diffusion of the O interstitial or interstitialcy along the (11-22) twin boundary in WC-type TaN
functional: RPBE
remark: not checked against measurements
segregation energy from the same defect in bulk TaN (negative if bound): -3.63 eV